According to OFR2, InAlCu2V2 (P4mm) (m/n superlattice, m = 1, n = 1) (remark: doubtful: it includes the strain energy of another functional's geometry) has an enthalpy of formation of -0.08 eV per atom.